trigonal F2 Ti1 (P-31m) by r2SCAN+U -> formation energy -3.25 eV per atom
trigonal Cu1 In1 P2 Se6 (P31c) by r2SCAN+rVV10 -> magnetic moment 0.00 μB per atom
orthorhombic Al2 Li1 Pr1 (Cmcm) by r²SCAN -> volume 21.4 Å³ per atom
orthorhombic Ba1 P4 Se1 Si3 (I2₁2₁2₁) by r2SCAN+rVV10 -> magnetic moment 0.00 μB per atom